DFT results

* gamma-manganese tetraphosphide, hole transport: r²SCAN + spin-orbit coupling (remark: The undoped crystal's own electrons and holes change the coefficient by 10 μV/K or more up to 10¹⁸ per cm³ at 600 K and up to 10¹⁹ at 900 K, and the second set's often at heavier doping and lower temperature too. Those values hang on the gap, and on giving electrons and holes the same relaxation time. r2SCAN usually makes a gap too narrow. HSE06 gives these bands a gap of 1.70 eV) absolute Seebeck coefficient S(T = 900 K) at doping level N = 1e+18 cm⁻³ 186 μV/K, absolute Seebeck coefficient S(T = 900 K) at doping level N = 1e+19 cm⁻³ 353 μV/K, absolute Seebeck coefficient S(T = 900 K) at doping level N = 1e+20 cm⁻³ 359 μV/K, absolute Seebeck coefficient S(T = 900 K) at doping level N = 1e+21 cm⁻³ 195 μV/K
* hexagonal In₂SrP₂ (P6₃/mmc, #194), negative charge carriers (e⁻): HSE06 + spin-orbit coupling absolute Seebeck coefficient S(T = 900 K) at doping level N = 1e+18 cm⁻³ -594 μV/K, absolute Seebeck coefficient S(T = 900 K) at doping level N = 1e+19 cm⁻³ -411 μV/K, absolute Seebeck coefficient S(T = 900 K) at doping level N = 1e+20 cm⁻³ -268 μV/K, absolute Seebeck coefficient S(T = 900 K) at doping level N = 1e+21 cm⁻³ -128 μV/K
* rhombohedral ScMg₂SbO₆ (R3, #146), negative charge carriers (e⁻): HSE06 + spin-orbit coupling absolute Seebeck coefficient S(T = 900 K) at doping level N = 1e+18 cm⁻³ -562 μV/K, absolute Seebeck coefficient S(T = 900 K) at doping level N = 1e+19 cm⁻³ -366 μV/K, absolute Seebeck coefficient S(T = 900 K) at doping level N = 1e+20 cm⁻³ -190 μV/K, absolute Seebeck coefficient S(T = 900 K) at doping level N = 1e+21 cm⁻³ -106 μV/K
* trigonal Tl₄V₂O₇ (thallium pyrovanadate) (P-3m1, #164), negative charge carriers (e⁻): HSE06 + spin-orbit coupling absolute Seebeck coefficient S(T = 900 K) at doping level N = 1e+18 cm⁻³ -675 μV/K, absolute Seebeck coefficient S(T = 900 K) at doping level N = 1e+19 cm⁻³ -477 μV/K, absolute Seebeck coefficient S(T = 900 K) at doping level N = 1e+20 cm⁻³ -282 μV/K, absolute Seebeck coefficient S(T = 900 K) at doping level N = 1e+21 cm⁻³ -118 μV/K
* tetragonal PdBi₂O₄ (P4/ncc, #130), negative charge carriers (e⁻): HSE06 + spin-orbit coupling absolute Seebeck coefficient S(T = 900 K) at doping level N = 1e+18 cm⁻³ -655 μV/K, absolute Seebeck coefficient S(T = 900 K) at doping level N = 1e+19 cm⁻³ -459 μV/K, absolute Seebeck coefficient S(T = 900 K) at doping level N = 1e+20 cm⁻³ -265 μV/K, absolute Seebeck coefficient S(T = 900 K) at doping level N = 1e+21 cm⁻³ -93 μV/K
* triclinic InPO₄·H₂O (P-1, #2), hole transport: r²SCAN + spin-orbit coupling (remark: The holes are so heavy that they may hop rather than move in bands, which the calculation assumes) absolute Seebeck coefficient S(T = 900 K) at doping level N = 1e+18 cm⁻³ 835 μV/K, absolute Seebeck coefficient S(T = 900 K) at doping level N = 1e+19 cm⁻³ 637 μV/K, absolute Seebeck coefficient S(T = 900 K) at doping level N = 1e+20 cm⁻³ 439 μV/K, absolute Seebeck coefficient S(T = 900 K) at doping level N = 1e+21 cm⁻³ 241 μV/K
* monoclinic SrB₂S₄ (P2₁/c, #14), hole transport: HSE06 + spin-orbit coupling absolute Seebeck coefficient S(T = 900 K) at doping level N = 1e+18 cm⁻³ 731 μV/K, absolute Seebeck coefficient S(T = 900 K) at doping level N = 1e+19 cm⁻³ 532 μV/K, absolute Seebeck coefficient S(T = 900 K) at doping level N = 1e+20 cm⁻³ 334 μV/K, absolute Seebeck coefficient S(T = 900 K) at doping level N = 1e+21 cm⁻³ 132 μV/K
* HfSiO4 (I41/amd), holes: HSE06 + spin-orbit coupling absolute Seebeck coefficient S(T = 900 K) at doping level N = 1e+18 cm⁻³ 826 μV/K, absolute Seebeck coefficient S(T = 900 K) at doping level N = 1e+19 cm⁻³ 628 μV/K, absolute Seebeck coefficient S(T = 900 K) at doping level N = 1e+20 cm⁻³ 431 μV/K, absolute Seebeck coefficient S(T = 900 K) at doping level N = 1e+21 cm⁻³ 245 μV/K
* cubic In₂Pd₂O₇ (Fd-3m, #227), negative charge carriers (e⁻): r²SCAN + spin-orbit coupling (remark: The electrons are so heavy that they may hop rather than move in bands, which the calculation assumes) absolute Seebeck coefficient S(T = 900 K) at doping level N = 1e+18 cm⁻³ -895 μV/K, absolute Seebeck coefficient S(T = 900 K) at doping level N = 1e+19 cm⁻³ -697 μV/K, absolute Seebeck coefficient S(T = 900 K) at doping level N = 1e+20 cm⁻³ -498 μV/K, absolute Seebeck coefficient S(T = 900 K) at doping level N = 1e+21 cm⁻³ -300 μV/K
* SbTeSe (C2/m), electrons: HSE06 + spin-orbit coupling absolute Seebeck coefficient S(T = 900 K) at doping level N = 1e+18 cm⁻³ -55 μV/K, absolute Seebeck coefficient S(T = 900 K) at doping level N = 1e+19 cm⁻³ -109 μV/K, absolute Seebeck coefficient S(T = 900 K) at doping level N = 1e+20 cm⁻³ -189 μV/K, absolute Seebeck coefficient S(T = 900 K) at doping level N = 1e+21 cm⁻³ -89 μV/K
* monoclinic TiBa₂OF₆ (Cc, #9), hole transport: r²SCAN + spin-orbit coupling absolute Seebeck coefficient S(T = 900 K) at doping level N = 1e+18 cm⁻³ 777 μV/K, absolute Seebeck coefficient S(T = 900 K) at doping level N = 1e+19 cm⁻³ 578 μV/K, absolute Seebeck coefficient S(T = 900 K) at doping level N = 1e+20 cm⁻³ 380 μV/K, absolute Seebeck coefficient S(T = 900 K) at doping level N = 1e+21 cm⁻³ 181 μV/K
* orthorhombic Sn₂BiYO₇ (Imma, #74), negative charge carriers (e⁻): HSE06 + spin-orbit coupling absolute Seebeck coefficient S(T = 900 K) at doping level N = 1e+18 cm⁻³ -616 μV/K, absolute Seebeck coefficient S(T = 900 K) at doping level N = 1e+19 cm⁻³ -419 μV/K, absolute Seebeck coefficient S(T = 900 K) at doping level N = 1e+20 cm⁻³ -234 μV/K, absolute Seebeck coefficient S(T = 900 K) at doping level N = 1e+21 cm⁻³ -91 μV/K
* Sn3As2S6 (P-3), electrons: r²SCAN + spin-orbit coupling (remark: The undoped crystal's own electrons and holes change the coefficient by 10 μV/K or more up to 10¹⁹ per cm³ at 600 K and up to 10¹⁹ at 900 K, and the second set's often at heavier doping and lower temperature too. Those values, of which some even have their sign reversed, hang on the gap, and on giving electrons and holes the same relaxation time. r2SCAN usually makes a gap too narrow. HSE06 gives these bands a gap of 0.76 eV) absolute Seebeck coefficient S(T = 900 K) at doping level N = 1e+18 cm⁻³ 51 μV/K, absolute Seebeck coefficient S(T = 900 K) at doping level N = 1e+19 cm⁻³ -206 μV/K, absolute Seebeck coefficient S(T = 900 K) at doping level N = 1e+20 cm⁻³ -367 μV/K, absolute Seebeck coefficient S(T = 900 K) at doping level N = 1e+21 cm⁻³ -181 μV/K
* LaBiO2Te (I4mm), electrons: HSE06 + spin-orbit coupling absolute Seebeck coefficient S(T = 900 K) at doping level N = 1e+18 cm⁻³ -501 μV/K, absolute Seebeck coefficient S(T = 900 K) at doping level N = 1e+19 cm⁻³ -369 μV/K, absolute Seebeck coefficient S(T = 900 K) at doping level N = 1e+20 cm⁻³ -210 μV/K, absolute Seebeck coefficient S(T = 900 K) at doping level N = 1e+21 cm⁻³ -91 μV/K
* α-hexacelsian (barium aluminosilicate), negative charge carriers (e⁻): HSE06 + spin-orbit coupling absolute Seebeck coefficient S(T = 900 K) at doping level N = 1e+18 cm⁻³ -544 μV/K, absolute Seebeck coefficient S(T = 900 K) at doping level N = 1e+19 cm⁻³ -347 μV/K, absolute Seebeck coefficient S(T = 900 K) at doping level N = 1e+20 cm⁻³ -163 μV/K
* cubic DyLiRb₂Br₆ (Fm-3m, #225), hole transport: r²SCAN + spin-orbit coupling absolute Seebeck coefficient S(T = 900 K) at doping level N = 1e+18 cm⁻³ 777 μV/K, absolute Seebeck coefficient S(T = 900 K) at doping level N = 1e+19 cm⁻³ 579 μV/K, absolute Seebeck coefficient S(T = 900 K) at doping level N = 1e+20 cm⁻³ 381 μV/K, absolute Seebeck coefficient S(T = 900 K) at doping level N = 1e+21 cm⁻³ 186 μV/K
* thortveitite-type scandium pyrogermanate (C2/m, #12), hole transport: r²SCAN + spin-orbit coupling (remark: The holes are so heavy that they may hop rather than move in bands, which the calculation assumes) absolute Seebeck coefficient S(T = 900 K) at doping level N = 1e+18 cm⁻³ 890 μV/K, absolute Seebeck coefficient S(T = 900 K) at doping level N = 1e+19 cm⁻³ 692 μV/K, absolute Seebeck coefficient S(T = 900 K) at doping level N = 1e+20 cm⁻³ 494 μV/K, absolute Seebeck coefficient S(T = 900 K) at doping level N = 1e+21 cm⁻³ 296 μV/K
* monoclinic Bi₂GeO₅ (C2/c, #15), hole transport: HSE06 + spin-orbit coupling (remark: The holes are so heavy that they may hop rather than move in bands, which the calculation assumes) absolute Seebeck coefficient S(T = 900 K) at doping level N = 1e+18 cm⁻³ 820 μV/K, absolute Seebeck coefficient S(T = 900 K) at doping level N = 1e+19 cm⁻³ 622 μV/K, absolute Seebeck coefficient S(T = 900 K) at doping level N = 1e+20 cm⁻³ 424 μV/K, absolute Seebeck coefficient S(T = 900 K) at doping level N = 1e+21 cm⁻³ 224 μV/K
* orthorhombic Ga₂Sr₃N₄ (Pnna, #52), negative charge carriers (e⁻): r²SCAN + spin-orbit coupling absolute Seebeck coefficient S(T = 900 K) at doping level N = 1e+18 cm⁻³ -476 μV/K, absolute Seebeck coefficient S(T = 900 K) at doping level N = 1e+19 cm⁻³ -281 μV/K, absolute Seebeck coefficient S(T = 900 K) at doping level N = 1e+20 cm⁻³ -114 μV/K
* 4H-cadmium bromide, negative charge carriers (e⁻): HSE06 + spin-orbit coupling absolute Seebeck coefficient S(T = 900 K) at doping level N = 1e+18 cm⁻³ -475 μV/K, absolute Seebeck coefficient S(T = 900 K) at doping level N = 1e+19 cm⁻³ -281 μV/K, absolute Seebeck coefficient S(T = 900 K) at doping level N = 1e+20 cm⁻³ -114 μV/K
* orthorhombic palladium disulfide, negative charge carriers (e⁻): r²SCAN + spin-orbit coupling (remark: The undoped crystal's own electrons and holes change the coefficient by 10 μV/K or more up to 10¹⁹ per cm³ at 300 K, up to 10²⁰ at 600 K and up to 10²⁰ at 900 K, and the second set's often at heavier doping and lower temperature too. Those values hang on the gap, and on giving electrons and holes the same relaxation time. r2SCAN usually makes a gap too narrow. HSE06 gives these bands a gap of 0.86 eV) absolute Seebeck coefficient S(T = 900 K) at doping level N = 1e+18 cm⁻³ -22 μV/K, absolute Seebeck coefficient S(T = 900 K) at doping level N = 1e+19 cm⁻³ -29 μV/K, absolute Seebeck coefficient S(T = 900 K) at doping level N = 1e+20 cm⁻³ -94 μV/K, absolute Seebeck coefficient S(T = 900 K) at doping level N = 1e+21 cm⁻³ -145 μV/K
* post-aragonite strontium carbonate, negative charge carriers (e⁻): HSE06 + spin-orbit coupling absolute Seebeck coefficient S(T = 900 K) at doping level N = 1e+18 cm⁻³ -871 μV/K, absolute Seebeck coefficient S(T = 900 K) at doping level N = 1e+19 cm⁻³ -673 μV/K, absolute Seebeck coefficient S(T = 900 K) at doping level N = 1e+20 cm⁻³ -474 μV/K, absolute Seebeck coefficient S(T = 900 K) at doping level N = 1e+21 cm⁻³ -275 μV/K
* huntite (CaMg₃C₄O₁₂), negative charge carriers (e⁻): r²SCAN + spin-orbit coupling absolute Seebeck coefficient S(T = 900 K) at doping level N = 1e+18 cm⁻³ -786 μV/K, absolute Seebeck coefficient S(T = 900 K) at doping level N = 1e+19 cm⁻³ -588 μV/K, absolute Seebeck coefficient S(T = 900 K) at doping level N = 1e+20 cm⁻³ -391 μV/K, absolute Seebeck coefficient S(T = 900 K) at doping level N = 1e+21 cm⁻³ -204 μV/K
* tetragonal Sn₄RuMg (I4/mcm, #140), negative charge carriers (e⁻): HSE06 + spin-orbit coupling absolute Seebeck coefficient S(T = 900 K) at doping level N = 1e+18 cm⁻³ 1 μV/K, absolute Seebeck coefficient S(T = 900 K) at doping level N = 1e+19 cm⁻³ 1 μV/K, absolute Seebeck coefficient S(T = 900 K) at doping level N = 1e+20 cm⁻³ -1 μV/K, absolute Seebeck coefficient S(T = 900 K) at doping level N = 1e+21 cm⁻³ -16 μV/K